Simulation summary

r²SCAN predicts that the point defect As_Hf in monoclinic HfO2 (net spin 1 μB at charge 0 and 0 μB at charge -1) (remark: one charge is never the lowest (negative U); this method missed its lab check) has a transition level above valence band (0/-1) of 1.23 eV and a transition level below conduction band (0/-1) of 3.35 eV.
r²SCAN with HSE06 band edges + a polaron self-interaction correction predicts that the point defect Zn_Hf in ordered Hf0.5Zr0.5O2 (Cmmm) (remark: the host's gap may be too narrow; the carriers probably lie mostly on the host's atoms) has a transition level above valence band (-1/-2) of 0.92 eV and a transition level below conduction band (-1/-2) of 4.38 eV.
dielectric-dependent range-separated hybrid r²SCAN predicts that In on Se's site in free-standing monolayer 2H-MoSe2 (remark: such values missed their lab check) has a transition level above valence band (+1/0) of 0.79 eV, a transition level below conduction band (+1/0) of 1.65 eV, a transition level relative to the vacuum level (+1/0) of -5.20 eV, a transition level above valence band (0/-1) of 1.69 eV, a transition level below conduction band (0/-1) of 0.74 eV and a transition level relative to the vacuum level (0/-1) of -4.29 eV.
HSE gives the point defect Ru_Ti in TiZrPb2O6 (R3m) (remark: less sure for a partly filled d or f shell; a charge may not be stable; the carriers may be the host's own; the host's gap is unsure) a transition level above valence band (-2/-4) of 3.86 eV and a transition level below conduction band (-2/-4) of 0.07 eV.
dielectric-dependent range-separated hybrid r²SCAN predicts that interstitial W inside the layer in free-standing monolayer 2H-WTe2 (remark: the defect holds the carrier little better than the perfect sheet does; such values missed their lab check) has a transition level above valence band (-1/-2) of 2.11 eV, a transition level below conduction band (-1/-2) of -0.21 eV and a transition level relative to the vacuum level (-1/-2) of -3.09 eV.
dielectric-dependent range-separated hybrid r²SCAN gives substitutional carbon on the nitrogen sublattice of an unsupported β-ZrNCl monolayer (remark: such values missed their lab check) a transition level above valence band (+2/+1) of 1.26 eV, a transition level below conduction band (+2/+1) of 2.62 eV, a transition level relative to the vacuum level (+2/+1) of -6.71 eV, a transition level above valence band (+1/-1) of 1.91 eV, a transition level below conduction band (+1/-1) of 1.97 eV and a transition level relative to the vacuum level (+1/-1) of -6.06 eV.
dielectric-dependent range-separated hybrid r²SCAN gives tungsten ad-atom on a single freestanding sheet of 2H-phase MoS2 (remark: the same atoms are lower as another defect; such values missed their lab check) a transition level above valence band (+1/0) of 1.09 eV, a transition level below conduction band (+1/0) of 1.66 eV, a transition level relative to the vacuum level (+1/0) of -5.57 eV, a transition level above valence band (0/-1) of 2.27 eV, a transition level below conduction band (0/-1) of 0.49 eV and a transition level relative to the vacuum level (0/-1) of -4.39 eV.
G0W0@r²SCAN + r²SCAN relaxation energies gives the point defect K_Si in alpha-Si3N4 (on the 6c site with 4 N neighbours at a mean 1.74 Å) (remark: the host's gap may be too narrow; not converged with the cell's size; not checked against measurements) a transition level above valence band (0/-1) of 1.33 eV and a transition level above valence band (-1/-2) of 3.83 eV.
r²SCAN predicts that the point defect Cr_Ga in beta-Ga2O3 (C2/m) (on the Ga site with 4 O neighbours at a mean 1.84 Å, net spin 0 μB at charge +3 and 1 μB at charge +2) (remark: one charge would lose its carrier to a band; this method missed its lab check) has a transition level above valence band (+3/+2) of -0.05 eV and a transition level below conduction band (+3/+2) of 3.07 eV.
DD-RSH-CAM predicts that the point defect Ga_Ti in anatase TiO2 (remark: this method missed its lab check) has a transition level above valence band (+3/+2) of 0.92 eV and a transition level below conduction band (+3/+2) of 3.74 eV.
HSE predicts that the point defect Rh_Si in 4H-SiC (P63mc) (in its lowest form at each charge) (remark: not checked against measurements) has a transition level above valence band (+1/0) of 1.57 eV, a pressure coefficient of the transition level's height above the valence band (+1/0) of 6 meV/GPa and a pressure coefficient of the transition level's depth below the conduction band (+1/0) of -4 meV/GPa.
HSE predicts that the point defect Mg_Ga in α-GaN (in its lowest form at each charge) (remark: not checked against measurements) has a transition level above valence band (0/-1) of 0.22 eV, a pressure coefficient of the transition level's height above the valence band (0/-1) of 1 meV/GPa and a pressure coefficient of the transition level's depth below the conduction band (0/-1) of 37 meV/GPa. As measured, GaN (P63mc) has a defect level above the valence band of 200 meV (for Mg, acceptor).
HSE predicts that the point defect Ga_i in ZnGaInO4 (P2/m) (with its cations ordered, net spin 0 μB at charge +3 and 1 μB at charge +2, in a metastable form at charge +3) (remark: the same atoms are lower as another defect; one charge is never the lowest (negative U)) has a transition level above valence band (+3/+2) of 2.61 eV and a transition level below conduction band (+3/+2) of 0.41 eV.
r²SCAN gives the point defect Se_C in diamond (C) (in its lowest form at each charge) a transition level above valence band (+1/0) of 3.26 eV, a pressure coefficient of the transition level's height above the valence band (+1/0) of 6 meV/GPa and a pressure coefficient of the transition level's depth below the conduction band (+1/0) of -1 meV/GPa.
r²SCAN+rVV10 + SOC predicts that V_Sn in free-standing monolayer 1T-SnSe2 (remark: the same atoms are lower as another defect; such values missed their lab check) has a transition level above valence band (0/-1) of 1.38 eV, a transition level below conduction band (0/-1) of -0.30 eV and a transition level relative to the vacuum level (0/-1) of -4.92 eV.
HSE gives the point defect V_Si in hafnon (HfSiO4) (in its lowest form at each charge) (remark: a doubtful state; not checked against measurements) a transition level above valence band (-1/-4) of 3.09 eV.
HSE06 on r²SCAN geometries gives Cu interstitial in a-As2Se3 (mean over cells' lowest sites) (remark: not checked against measurements; a learned potential made the glass; the guest binds to a flaw of the glass in some cells) a transition level above valence band (+1/-1) of 0.97 eV.
HSE06 + a hydrogenic model with r²SCAN's band mass gives the point defect As_i in romarchite (SnO) (remark: an unsure finite-size correction; a lower state may be missing; this method missed its lab check) a transition level above valence band (0/-1) of 0.11 eV and a transition level below conduction band (0/-1) of 0.23 eV.
DD-RSH-CAM gives the point defect Zn_Y in bixbyite Y2O3 (on the 24d site with 6 O neighbours at a mean 2.28 Å) (remark: a charge may not be stable; the carriers may be the host's own; the host's gap may be too wide; this method missed its lab check) a transition level above valence band (+2/+1) of 2.04 eV, a transition level below conduction band (+2/+1) of 5.04 eV, a transition level above valence band (+1/0) of 2.20 eV and a transition level below conduction band (+1/0) of 4.88 eV.
rev-vdW-DF2 predicts that O-site N in free-standing BiOCl single layer (remark: such values missed their lab check) has a transition level above valence band (+2/-1) of 0.55 eV, a transition level below conduction band (+2/-1) of 2.20 eV and a transition level relative to the vacuum level (+2/-1) of -7.11 eV.
r²SCAN predicts that Ru interstitial in a-Si3N4 (mean over cells' lowest sites) (remark: not checked against measurements; a learned potential made the glass; the guest binds to a flaw of the glass in some cells; inside a band) has a transition level above valence band (+3/+2) of -0.32 eV.
dielectric-dependent range-separated hybrid r²SCAN predicts that a single O-for-B substitution adjacent to adsorbed atomic hydrogen in a monolayer of hexagonal BN in vacuum (remark: such values missed their lab check) has a transition level above valence band (-1/-2) of 7.86 eV and a transition level relative to the vacuum level (-1/-2) of 0.01 eV.
HSE gives the point defect Sn_Cu in cuprite Cu2O (remark: spin-orbit coupling matters here, and is left out; a charge may not be stable) a transition level above valence band (0/-1) of 1.93 eV and a transition level below conduction band (0/-1) of 0.10 eV.
r²SCAN+rVV10 predicts that chlorine ad-atom on a free-standing GaS sheet one layer thick (remark: such values missed their lab check) has a transition level above valence band (+1/0) of 1.15 eV, a transition level below conduction band (+1/0) of 1.66 eV, a transition level relative to the vacuum level (+1/0) of -5.34 eV, a transition level above valence band (0/-1) of 1.67 eV, a transition level below conduction band (0/-1) of 1.14 eV and a transition level relative to the vacuum level (0/-1) of -4.83 eV.
DD-r²SCAN gives the point defect Mn_Ga in zinc-blende GaAs (F-43m) (in its lowest form at each charge) a transition level above valence band (0/-1) of 0.15 eV, a pressure coefficient of the transition level's height above the valence band (0/-1) of 5 meV/GPa and a pressure coefficient of the transition level's depth below the conduction band (0/-1) of 108 meV/GPa. When GaAs (zincblende, F-43m) is measured, the defect level above the valence band is 0.1 eV (for Mn, acceptor).
HSE gives an adatom of In on free-standing monolayer 2H-MoTe2 (remark: the defect holds the carrier little better than the perfect sheet does; a charge is only barely stable; such values missed their lab check) a transition level above valence band (0/-1) of 1.50 eV, a transition level below conduction band (0/-1) of 0.07 eV and a transition level relative to the vacuum level (0/-1) of -3.71 eV.
DD-RSH-CAM predicts that Gd at a substitutional site in Ge (remark: an unsure finite-size correction; not converged with the cell's size; spin-orbit coupling matters here, and is left out; may be too deep; a charge may not be stable; this method missed its lab check; 4f levels left out) has a transition level above valence band (0/-1) of 0.11 eV and a transition level below conduction band (0/-1) of 0.60 eV.
HSE predicts that Ge_S in a puckered GeS single layer without substrate (remark: the defect holds the carrier little better than the perfect sheet does; an unsure charge correction; such values missed their lab check) has a transition level above valence band (+2/+1) of -0.53 eV, a transition level below conduction band (+2/+1) of 2.98 eV, a transition level relative to the vacuum level (+2/+1) of -6.12 eV, a transition level above valence band (-1/-2) of 2.60 eV, a transition level below conduction band (-1/-2) of -0.15 eV and a transition level relative to the vacuum level (-1/-2) of -2.99 eV.
r²SCAN gives nitrogen incorporated in place of oxygen in an amorphous oxide of In, Ga and Zn in the atomic ratio 3:1:2 (at an O site originally bonded to In at 2.07 Å, In at 2.13 Å, In at 2.15 Å) (remark: a learned potential made the glass; not checked against measurements, and a related check on crystals missed; one site in one model; includes a lasting rearrangement of the glass; in a larger cell the conduction band may take its electrons) a transition level above valence band (+1/-1) of 1.31 eV.
dielectric-dependent range-separated hybrid r²SCAN gives a vacancy of Zr in free-standing monolayer 1T-ZrS2 (remark: one charge is never the lowest in HSE06 (negative U); such values missed their lab check) a transition level above valence band (+2/+1) of 0.98 eV, a transition level below conduction band (+2/+1) of 1.88 eV, a transition level relative to the vacuum level (+2/+1) of -6.53 eV, a transition level above valence band (+1/0) of 0.60 eV, a transition level below conduction band (+1/0) of 2.26 eV and a transition level relative to the vacuum level (+1/0) of -6.91 eV.
G0W0@r²SCAN + r²SCAN relaxation energies gives the point defect Mo_i in rhombohedral YOF (R-3m) (remark: a lower state may be missing; less sure for a partly filled d or f shell; the host's gap may be too narrow; not converged with the cell's size; not checked against measurements) a transition level above valence band (+2/+1) of 4.35 eV and a transition level above valence band (+1/0) of 5.88 eV.
r²SCAN+rVV10 gives an adatom of Ag on free-standing monolayer phosphorene (remark: such values missed their lab check) a transition level above valence band (+1/0) of 0.49 eV, a transition level below conduction band (+1/0) of 0.54 eV and a transition level relative to the vacuum level (+1/0) of -4.70 eV.